{"compound": "amorphous-phase Ga2O3", "system": "O atom (neighbours Ga at 1.85 Å (which has 5 O), Ga at 1.89 Å (4 O), Ga at 1.90 Å (5 O); 2.39 Å from the defect) at an O vacancy (charge +2; the missing O was bonded to 4 Ga; nearest metals Ga at 2.0 Å, Ga at 2.1 Å, Ga at 2.5 Å, Ga at 2.7 Å and Ga at 3.1 Å), broadening = 1 eV, energy calibrated to expt. ZnO peak", "method": "r²SCAN with a full core hole", "remark": "not checked against measurements; a learned potential made the glass", "cross section at the 1st of 3 maxima in the O K-edge NEXAFS spectrum [Mb]": 1.36, "σ_abs at O K-edge peak 2 of 3 [Mb]": 1.02, "O K-edge NEXAFS cross section at the 3rd of 3 maxima [Mb]": 0.46}
{"compound": "H interstitial near the interfaces of a HfO2/SiO2/Si(110) gate stack", "system": "upper (110) Si/SiO2 face, interface 1, 3.4 Å into Si, bonded to 2 Si (charge +1) or 1 Si (charge -1)", "method": "TASK", "remark": "one site in one model; a metastable level in HSE06; its depth differs with its charge; the same calculation in HSE06 missed its lab check", "(0/-1) charge transition level above the Si VBM [eV]": 0.73}
{"compound": "Pca2₁ Hf0.5Zr0.5O2 with 6.25% Sr on cation sites, compensated by vacancies on 3.12% of O sites", "system": "(001)-oriented film at +2% biaxial strain, single Hf15Zr15Sr2O62 special quasirandom structure", "method": "r²SCAN+rVV10", "volume per cation [Å^3]": 34.98, "d_polar, anion average, referenced to fluorite sites [Å]": 0.254, "(σ_xx + σ_yy)/2 with z along the plane normal, tensile positive [GPa]": 7.5}
{"compound": "aqueous cleavage of the Si-O bond of Si(CH3)(OH)2-OSiH3 (a cluster model of a low-k organosilicate) by water (helped by acetic acid)", "system": "with 3 extra explicit water molecules and 1 M etchant, via an associative route", "method": "LC-ωPBE-D3(BJ)/SMD//B3LYP-D4", "remark": "this method missed its lab check", "overall free-energy barrier ΔG‡ (25 °C, largest climb from the reactants or any earlier minimum) [kJ mol⁻¹]": 91.0, "log10(k_Eyring/s⁻¹) per bond at 25 °C with 1 mol/L etchant": -3.1}
{"compound": "CH2C(O)CHCC(ads) on Rh(100)", "method": "RPBE//rev-vdW-DF2", "remark": "the same calculation in rev-vdW-DF2 missed its lab check", "formation energy relative to CH4(g), H2O(g) and H2(g) [eV]": 7.00}
{"compound": "Ge(111):H (1 H per top Ge)", "system": "etch step (*Ge)2Ge(OH)2 + H2O(g) + NH3(g) → (*Ge)Ge(OH)3 + *GeH + NH3(g) (H2O breaking the Ge-Ge back bond, with NH3 as the proton's relay; once the site has reacted with 1 H2O), in-plane cell area of 1.25 nm²", "method": "r²SCAN+rVV10", "remark": "the saddle covers only a later part of the step", "change in outward dipole moment per cell from the initial surface to the transition state [e Å]": 0.16, "Hirshfeld charge at the saddle point on the O atom taking part in the reaction [e]": -0.28, "Hirshfeld charge at the saddle point on the N atom taking part in the reaction [e]": -0.18}
{"compound": "clean GaN(10-10) surface", "system": "ordered monolayer of the carboxylic acid C3H6O2 (R-COOH → RCOO* + H*, R = ethyl, H* on a surface anion), 4.06 molecules/nm², 2 per cell", "method": "rev-vdW-DF2", "remark": "this kind of calculation missed its lab check; such changes were mostly too negative", "change in work function after coating, taken as the vacuum-level step with band bending neglected [eV]": -0.95}
{"compound": "In-Ga-O in the amorphous phase (In:Ga at. ratio 1:2)", "system": "O atom (neighbours Ga at 1.86 Å (which has 4 O), Ga at 1.98 Å (4 O), In at 2.14 Å (6 O); 3.08 Å from the defect) at an O vacancy holding one H (charge 0; as H on metal; the missing O was bonded to 1 In and 2 Ga; nearest metals Ga at 1.7 Å, Ga at 1.9 Å, Ga at 3.0 Å, Ga at 3.2 Å and In at 3.3 Å)", "method": "LAK on r²SCAN geometries", "remark": "not checked against measurements; a learned potential made the glass; it may ionize in a larger cell; this form is never the stable one in HSE06", "one-third of the trace of the ¹⁷O hyperfine tensor [MHz]": -90.0, "oxygen-17 principal hyperfine parameter A of smallest magnitude [MHz]": -77.0, "¹⁷O hyperfine coupling A_yy (intermediate-magnitude principal value) [MHz]": -77.0, "largest-magnitude ¹⁷O A-tensor principal component [MHz]": -117}
{"compound": "perovskite compound PbTiO3", "system": "P1 phase, (110) film, biaxial strain of +2%", "method": "r²SCAN+rVV10", "remark": "not checked against measurements", "mean bond distance around Pb [Å]": 2.647, "shortest Pb–ligand distance [Å]": 2.434, "effective CN of Pb atoms": 7.8, "greatest distance of any Pb atom from its ideal site [Å]": 0.51, "mean bond distance around Ti [Å]": 1.909, "shortest Ti–ligand distance [Å]": 1.779}
{"compound": "hexagonal lanthanum(III) oxide", "system": "complex of the O self-interstitial and the O self-interstitial, charge -1, spin 1/2, about C1 symmetry, nucleus: La with 7 O at 2.34 to 2.75 Å, 4.83 Å from the atom with the most spin", "method": "HSE06", "remark": "this charge is never the stable one; the isotropic part lacks core polarization", "isotropic HFCC for lanthanum-139 [MHz]": 34.0, "anisotropic ¹³⁹La hyperfine coupling constant b (A∥ = a + 2b) [MHz]": 6.23}
{"compound": "cubic yttrium(III) oxide", "space_group": "Ia-3", "system": "substitutional Zn impurity at the Y site, charge -2, spin 1/2, on the Y site with 6 O at a mean 2.28 Å, about C1 symmetry, nucleus: Zn with 3 O at 2.00 to 2.07 Å, part of the defect and with the most spin", "method": "r²SCAN on HSE06 geometries", "remark": "this charge is never the stable one; the isotropic part lacks core polarization", "⁶⁷Zn Fermi contact parameter a [MHz]": 326, "Zn-67 anisotropic HFCC A_dip (A∥ = A_iso + 2A_dip) [MHz]": 12.3}
{"compound": "the reaction BHF2* → BF2* + H* on Ir(100)", "method": "optB88-vdW//rev-vdW-DF2", "remark": "the same calculation in rev-vdW-DF2 missed its lab check; no saddle, as the path falls straight to the products; a reactant or product has no intact minimum", "peak energy of the proposed reaction pathway with respect to the gaseous reactant [eV]": -0.18}
{"compound": "Ir3Li", "space_group": "Imm2", "method": "r²SCAN with spin–orbit coupling", "remark": "not checked against measurements", "λ_ep": 0.461, "transport electron-phonon coupling constant λ_tr along a": 0.501, "transport electron-phonon coupling constant λ_tr along b": 0.481, "transport EPC constant λ_tr (c axis)": 0.492, "ω_log [meV]": 15.8}
{"compound": "AlBrI3* → AlBrI2* + I* on D0₂₃-ZrAl3(110), Al-terminated", "method": "harmonic transition-state theory on rev-vdW-DF2", "remark": "this method missed its lab check on barriers; no saddle, as the path falls straight to the products", "log10(k_f/s⁻¹) at 200 °C": 12.6, "log10(k_f/s⁻¹) at 300 °C": 12.7, "log10(k_f/s⁻¹) at 400 °C": 12.7, "log10 k_b (s⁻¹ per site, unit coverages) at 300 °C": 0.6}
{"compound": "diffusion of the pair of substitutional As and a vacancy on Si sites along the Σ5 (001) twist grain boundary in diamond-cubic Si", "system": "q = 0", "method": "r2SCAN", "remark": "not checked against measurements; the saddle's electronic state is unsure", "[310] migration barrier [eV]": 2.19, "lowest activation energy for migration along the boundary minus that in the bulk [eV]": 1.05, "migration barrier in the easiest direction minus the bulk's, plus the segregation energy [eV]": -1.00}
{"compound": "the gas-phase oxidative addition CuCp + H2O → CuHCp(OH)", "method": "ωB97X-D3(BJ)", "S(TS) − S(separated reactants) at 298 K and 1 bar on the singlet spin surface [J/(mol K)]": -124.2, "vibrational zero-point component of Δ‡H on the singlet PES referenced to the separated reactants [kJ mol⁻¹]": -3.9}